* CdHgSSe in P3m1, trigonal: Stillinger-Weber (force field) C44 25.11 GPa, Poisson's ratio from the Hill-averaged bulk and shear moduli 0.297, longitudinal sound speed in the polycrystalline material 3.801 km/s, transverse sound velocity v_t of the polycrystalline aggregate 2.042 km/s, θ_D^el 228.1 K
* GaAlP2 in R3m: PBE C44 43.25 GPa
* CdSnSb₂ in R3m, rhombohedral: PET-OMat-S (machine-learned potential) C44 9.56 GPa, Poisson's ratio from the Hill-averaged bulk and shear moduli 0.368, longitudinal sound speed in the polycrystalline material 2.982 km/s, transverse sound velocity v_t of the polycrystalline aggregate 1.362 km/s, θ_D^el 137.8 K
* CuAu-ordered copper gallium diselenide: LDA (remark: doubtful) C44 44.60 GPa, Poisson's ratio from the Hill-averaged bulk and shear moduli 0.318, longitudinal sound speed in the polycrystalline material 4.553 km/s, transverse sound velocity v_t of the polycrystalline aggregate 2.352 km/s, θ_D^el 283.6 K [expt.: CuGaSe2 (chalcopyrite, I-42d): Debye temperature 275 K]
* Si₄GeSn₃ in R3m, rhombohedral: MACE-MPA-0 (machine-learned potential) C44 24.87 GPa, Poisson's ratio from the Hill-averaged bulk and shear moduli 0.326, theoretical Vickers hardness (H_v, empirical model) 4.106 GPa
* In5Ga2N7 in R3m: PET-MAD-S 1.6+D3(BJ) (machine-learned potential) C44 50.93 GPa
* Al₆Ga₂Te₂Se₃S₃ in P3m1, trigonal: PET-OMat-S+D3(BJ) (machine-learned potential) C44 9.27 GPa, max. Γ phonon freq. (computed cell) 453.4 cm^-1, ΔH_mix relative to Ga₈Te₂Se₃S₃ (P3m1) and Al₈Te₂Se₃S₃ (P3m1) 6.459 meV/atom
* Li₇Au₂N₃ in R3̄m, rhombohedral: PET-MAD-S 1.6 (machine-learned potential) C44 25.48 GPa